crystal & symmetry & theory & result \\
\hline
AgCs2H3 & C2/c, #15 & r2SCAN meta-GGA & electron effective mass for density of states calculations 0.69 m_0; conduction-band effective DOS at room temperature 1.4e+19 per cm³; CB1–CB2 separation 1.00 eV; effective mass of holes 2.4 m_0; valence band DOS mass 6.5 m_0; valence-band effective DOS at room temperature 4.1e+20 per cm³ \\
ZnCN2 & I-42d & r2SCAN meta-GGA & bulk/shear modulus ratio 3.33; vl 5.76 km s⁻¹; shear-wave speed cs 2.67 km s⁻¹; Debye-averaged speed of sound 3.00 km s⁻¹; Debye temperature (ΘD) 380 K; minimum lattice thermal conductivity 1.1 W/(m K) \\
FeMo2Se4 & P-1, #2 & r2SCAN shifted to the HSE06 gap & static refractive index n(0) 3.95; optical dielectric constant 15.6; refractive index at 589 nm 4.44; birefringence Δn at long wavelengths 0.375; double refraction for 589 nm light 1.007; direct-transition absorption onset at α = 1 × 10⁴ cm⁻¹ 0.98 eV \\
MgNiPdZn & I-4m2, #119 & r2SCAN meta-GGA & atomic volume 14 Å³ per atom \\